compound	space group	system	method	result
ZnGa2Se2S2	C2	holes	HSE06 with spin–orbit coupling	highest power factor over relaxation time (with a coefficient of at least 100 microvolt per K, 300 K) 9.0 ×10¹⁰ W/(m K² s)
ScCrS3	R-3, #148	-	r2SCAN and HSE06	strongest infrared line 302 cm-1; strongest infrared line's intensity 1111 km/mol; total infrared intensity 3552 km/mol; highest polar longitudinal frequency 405 cm-1
GaSb3(PO4)6	R3, #146	at 300 K	r2SCAN meta-GGA	lattice thermal conductivity (a) 2.3 W/(m K); lattice thermal conductivity (b) 2.3 W/(m K); lattice thermal conductivity (c) 2.0 W/(m K)
antifluorite dilithium selenide	-	-	r2SCAN meta-GGA	strongest infrared line 283 cm-1; strongest infrared line's intensity 909 km/mol; total infrared intensity 909 km/mol; highest polar longitudinal frequency 389 cm-1
GaSiSe	R-3m	-	r2SCAN+rVV10	mean on site force constant (Ga) 150 N/m; mean on site force constant (Si) 226 N/m; mean on site force constant (Se) 128 N/m
Ba3YPtRuO9	C2/m	-	r2SCAN meta-GGA	vibrational free energy (50 K) 55 meV/atom; vibrational free energy (100 K) 52 meV/atom; vibrational free energy (200 K) 39 meV/atom; vibrational free energy (298 K) 17 meV/atom; vibrational free energy (600 K) -88 meV/atom; vibrational free energy (1000 K) -284 meV/atom
scandium orthotantalate	P2_1/c, #14	at 300 K	r2SCAN meta-GGA	lattice thermal conductivity (a) 7.2 W/(m K); lattice thermal conductivity (b) 8.4 W/(m K); lattice thermal conductivity (c) 11 W/(m K)
ordered Hf0.25Zr0.75O2	I-42m, #121	at 300 K	r2SCAN meta-GGA	frequency below which heat is carried (50%) 172 cm-1; frequency below which heat is carried (90%) 462 cm-1